We ran optB88-vdW on rev-vdW-DF2 geometries on an ordered monolayer of the thiol C7H8S (R-SH → RS* + H*, R = benzyl, H* on a surface anion) on HfO₂(001) (monoclinic, clean surface) (remark: not checked against measurements; the surface may rebuild to a lower form; a small difference, which magnifies errors; at one density or more, includes a rearrangement of the surface) and found that its reaction energy ΔE_r per molecule inserted into the monolayer (from 2.53 to 3.79 molecules/nm², negative if downhill) is -1.7 eV. When the reaction of MoO₂(OH)-NHMoO₂OH (a model cluster for the oxidized molybdenum nitride surface) with H₂O₂ in water that breaks the Mo–N bond without O–O cleavage (1 M etchant, 3 more waters treated explicitly, bond from the metal to the incoming group forms first) is calculated with ωB97M-V/C-PCM//B3LYP-D4 (remark: this method missed its lab check; includes the metal's uptake of water; the metal may hold too few waters; forms with a further bridge, which can be much lower, were left out), the product-complex free energy at 25 °C, referenced to the free reactants is -109.6 kJ mol⁻¹. We ran harmonic transition-state theory on r2SCAN+rVV10//rev-vdW-DF2 on I abstraction from CH₃CH₂I* forming C₂H₅* and I* on Ru(0001) functionalized with 2.5 acac per nm² (1.59 nm² cell, acac: acetylacetonate) (remark: the same calculation in rev-vdW-DF2 missed its lab check on clean surfaces' barriers) and found that its log10 of the forward rate coefficient in s⁻¹ at 200 °C is 11.0, its log10 of the forward rate coefficient in s⁻¹ at 300 °C is 11.4, its log10 of the forward rate coefficient in s⁻¹ at 400 °C is 11.6 and its common logarithm of the rate constant of the back reaction in s⁻¹ per site, at 300 °C and unit coverages is 4.0. We ran ωB97M-V/SMD//B3LYP-D4 on Si–O bond cleavage in Si(OSiH₃)₂(OH)-OH (SiO₂ cluster model) by HF with HCl in aqueous solution (explicit solvation by 3 extra waters, 1 molar etchant in preassociated form, associative channel) (remark: this method missed its lab check) and found that its gas-phase electronic energy term in the Gibbs free energy barrier ΔG‡ at 25 °C is -48.1 kJ mol⁻¹, its solvation contribution to the Gibbs free energy of activation (implicit solvent, 25 °C) is 36.9 kJ mol⁻¹, its contribution of the zero-point energy change to the free energy of activation at 25 °C is 9.5 kJ mol⁻¹, its thermal contribution to the activation enthalpy (excluding zero-point energy) at 25 °C is -1.6 kJ mol⁻¹ and its entropic barrier −TΔS‡ at 25 °C is 60.7 kJ mol⁻¹. When Zn₂SnO₄ (P₄₁₂₂) with Sb replacing 25% of the Sn atoms, i.e. 3.1×10²¹ Sb atoms per cm³ (neutral dopants on a regular lattice, r2SCAN cell of the dopant-free crystal, SOC off) is calculated with LAK on r2SCAN geometries (remark: not checked against measurements), the shift of the lowest VBM sublevel (doped − undoped) is -0.295 eV, the lowest-sublevel spectral weight of the split valence band edge E_v is 21 %, the shift caused by doping in the second lowest of the levels split from the top of the valence band is -0.064 eV, the spectral weight of the second-lowest VBM-derived level is 49 %, the doping-induced shift of the third-lowest split valence band edge level is 0.024 eV and the spectral weight of level 3 (third-lowest in energy) of the split valence band edge is 28 %. When elemental silver (Ag) (space group Fm3̄m) ([111] tensile deformation with full transverse and shear relaxation) is calculated with r2SCAN (remark: this method missed its lab check; in r2SCAN an instability sets in before the peak), the ideal tensile strength (ITS, first local maximum in true stress) is 12.4 GPa and the ratio of theoretical strength to Young's modulus (σ_th/E) is 0.113. When the ligand transfer O* + COF2 → O-COF* + F*, which hands F to a top Si atom (originally bonded to 4 O) on amorphous SiO2 with 1.4 free OH per nm² (1.45 nm² cell) is calculated with ωB97M-V//r2SCAN+rVV10 with a CCSD(T) cluster correction (remark: not checked against measurements; one patch of a glass that a learned potential made; the site is in a strained three-membered ring; the surface is metastable, as it has a lower form), the E_a from the adsorbed state is 1.51 eV, the relative energy of the transition state, with the separated reactants as zero is 1.14 eV, the reverse activation barrier, E_a,rev is 3.40 eV and the overall barrier (largest rise from any state to a later one) is 1.51 eV. When an O atom (bonded to 2 In and 2 Zn; 3.45 Å from the defect) at interstitial H (charge -1; as H on metal; nearest metals In at 1.7 Å, Ga at 2.5 Å, Ga at 3.1 Å, Ga at 3.1 Å and In at 3.2 Å) in amorphous mixed oxide of indium, gallium and zinc in the atomic proportions 1:2:1 is calculated with HSE06 on r2SCAN geometries (remark: such values missed their lab check; a learned potential made the glass; usually not the lowest form at this charge; the sign means little, as η is near 1), the ¹⁷O quadrupole coupling constant (C_Q) is -2.14 MHz. We ran HSE06 on r2SCAN geometries on an O atom (bonded to 2 Ga and 1 Zn at 1.84 to 1.97 Å) (the higher in coupling of 2 such) in non-crystalline Ga-Zn oxide of metal composition Ga:Zn = 1:1 (defect-free, melt-quenched sample 3) (remark: such values missed their lab check; a learned potential made the glass) and found that its ¹⁷O quadrupole coupling constant (C_Q) is 6.17 MHz. We ran r2SCAN+rVV10 on Rh(100) slab, initially bare, with H surface coverage of 20.9 atoms per square nanometre (surface area of 1.15 nm² per cell) (remark: its electronic state is in doubt; r2SCAN+rVV10's magnetism here may be an artefact) and found that its initial mean Bader charge of surface Rh later bonded to 3 added H is -0.04 e, its average Bader charge on surface Rh atoms with 3 added H, after surface modification is 0.14 e, its mean Rh–Rh back-bond length before modification, for back bonds that stay intact, surface Rh bonded to 3 of the added H is 2.650 Å and its mean Rh–Rh back-bond length after modification, intact back bonds of surface Rh bonded to 3 added H is 2.678 Å. We ran G0W0@ωB97X-D3(BJ)//ωB97X-D3(BJ) on gaseous IrOI2 (name: diiodooxoiridium) (remark: not checked against measurements) and found that its binding energy of occupied level 19 counted down from the HOMO, degenerate levels counted once is 15.7 eV, its binding energy of occupied level 20 counted down from the HOMO, degenerate levels counted once is 21.7 eV, its binding energy of occupied level 21 counted down from the HOMO, degenerate levels counted once is 29.4 eV and its binding energy of occupied level 22 counted down from the HOMO, degenerate levels counted once is 30.3 eV. When interstitial chlorine just below the aluminum-terminated (100) surface of NiAl (1.5 Cl atoms/nm², lowest-energy site 2.15–4.3 Å below the surface) is calculated with RPBE on rescaled rev-vdW-DF2 geometries (remark: the same calculation in rev-vdW-DF2 missed its lab check on pure metals; a host atom moved far off its site; metastable, as a structure with a displaced host atom lies over 1 eV lower), the energy with respect to surface-adsorbed Cl is 7.38 eV.